Calculated properties

Al1 La1 Se2 in Cm, monoclinic, P = 3 GPa / G0W0+BSE / median energy of optical excitations: 3.403 eV
Ga1 Li1 Pt1 Zr1 in F-43m, cubic / rSCAN / median energy of optical excitations: 3.306 eV